Calculations on trigonal Al3GaN2As2 in P3m1 with mBEEF yield a mean density of states in a window of roughly ±0.4 eV centred on EF of 0.091 states/eV per atom.

Calculations on a niobium substitutional on copper (Nb_{Cu}) in tetragonal ZnCu2GeTe4 in I-42m (1-in-8 replacement) with r2SCAN (remark: doubtful: the moment doesn't fit the electron count, so bands are partly filled on this k-mesh) yield a net spin magnetic moment per cell of 0.800 μ_B and a largest local magnetic moment (spin contribution) of 0.869 μ_B.

With PBEsol, we obtain for the (100) surface of tetragonal LaTeSe2O in P4/nmm (8.2 Å thick layer) a mean density of states in a window of roughly ±0.2 eV centred on EF of 0.303 states/eV per atom.

With MS2, we obtain for orthorhombic ordered MgS0.6Se0.4 in Immm a mh* (harmonic average over directions) of 0.604 mₑ.